DFT results

- ordered Mg₀.₈Zn₀.₂O (C2/m): DFT-r2SCAN lattice thermal conductivity in its best direction at 300 K by the Boltzmann equation in r2SCAN 21.11 W/(m K)
- Ni₂SbTe (P-6m2), temperature: 300: DFT-r2SCAN (remark: without scattering by electrons; metallic, and in good metals electrons carry most of the heat; the lattice part leaves out scattering by electrons, so may be too high) lattice thermal conductivity in its best direction at 300 K by the Boltzmann equation in r2SCAN 3.63 W/(m K), mean lattice thermal conductivity with one isotope of each element at 300 K by the Boltzmann equation in r2SCAN 3.59 W/(m K), lattice thermal conductivity along a at 300 K by the Boltzmann equation in r2SCAN 3.63 W/(m K), lattice thermal conductivity along b at 300 K by the Boltzmann equation in r2SCAN 3.63 W/(m K), lattice thermal conductivity along c at 300 K by the Boltzmann equation in r2SCAN 3.40 W/(m K)
- HfSiO4 (I41/amd): DFT-r2SCAN lattice thermal conductivity in its best direction at 300 K by the Boltzmann equation in r2SCAN 22.25 W/(m K), rise in the lattice thermal conductivity in r2SCAN at 300 K with one isotope of each element 0.68 %
- Hg2GeSiP4 (I-4), temperature: 300, grain: 1: r²SCAN+rVV10 lattice thermal conductivity in its best direction at 300 K by the Boltzmann equation in r2SCAN 2.82 W/(m K), mean lattice thermal conductivity with one isotope of each element at 300 K by the Boltzmann equation in r2SCAN 2.73 W/(m K), share of the heat-carrying phonons' scattering that is by four-phonon collisions at 300 K by the Boltzmann equation in r2SCAN 26.3 %, free path beyond which half of the heat is carried at 300 K by the Boltzmann equation in r2SCAN 83.3 nm, lattice thermal conductivity along a at 300 K by the Boltzmann equation in r2SCAN 2.82 W/(m K), lattice thermal conductivity along b at 300 K by the Boltzmann equation in r2SCAN 2.82 W/(m K)
- HgCd₂Se₃ (Imm2), temperature: 300: r²SCAN+rVV10 lattice thermal conductivity in its best direction at 300 K by the Boltzmann equation in r2SCAN 1.14 W/(m K), mean lattice thermal conductivity with one isotope of each element at 300 K by the Boltzmann equation in r2SCAN 0.95 W/(m K), share of the heat-carrying phonons' scattering that is by four-phonon collisions at 300 K by the Boltzmann equation in r2SCAN 40.6 %, free path beyond which half of the heat is carried at 300 K by the Boltzmann equation in r2SCAN 9.5 nm, lattice thermal conductivity along a at 300 K by the Boltzmann equation in r2SCAN 1.14 W/(m K), lattice thermal conductivity along b at 300 K by the Boltzmann equation in r2SCAN 0.81 W/(m K)
- ZnSc₂O₄ spinel: DFT-r2SCAN lattice thermal conductivity in its best direction at 300 K by the Boltzmann equation in r2SCAN 15.31 W/(m K)
- LiMgPdSn-type TiFeCoAl: DFT-r2SCAN lattice thermal conductivity in its best direction at 300 K by the Boltzmann equation in r2SCAN 71.97 W/(m K)
- CdInPS (R3m): DFT-r2SCAN lattice thermal conductivity in its best direction at 300 K by the Boltzmann equation in r2SCAN 19.17 W/(m K)
- ErSiO (R-3m): r²SCAN+rVV10 lattice thermal conductivity in its best direction at 300 K by the Boltzmann equation in r2SCAN 19.05 W/(m K)
- MgTi(BO₃)₂ (R-3): DFT-r2SCAN lattice thermal conductivity in its best direction at 300 K by the Boltzmann equation in r2SCAN 14.84 W/(m K)
- ZnSnSbP (Cc): DFT-r2SCAN lattice thermal conductivity in its best direction at 300 K by the Boltzmann equation in r2SCAN 13.59 W/(m K), rise in the lattice thermal conductivity in r2SCAN at 300 K with one isotope of each element 5.44 %
- CuMgGaTe₃ (C222₁), temperature: 300: r²SCAN+rVV10 lattice thermal conductivity in its best direction at 300 K by the Boltzmann equation in r2SCAN 8.28 W/(m K), mean lattice thermal conductivity with one isotope of each element at 300 K by the Boltzmann equation in r2SCAN 7.16 W/(m K), share of the heat-carrying phonons' scattering that is by four-phonon collisions in r2SCAN with dispersion forces at 300 K 16.3 %, free path beyond which half of the heat is carried at 300 K by the Boltzmann equation in r2SCAN 136.2 nm, lattice thermal conductivity along a at 300 K by the Boltzmann equation in r2SCAN 7.85 W/(m K), lattice thermal conductivity along b at 300 K by the Boltzmann equation in r2SCAN 4.91 W/(m K)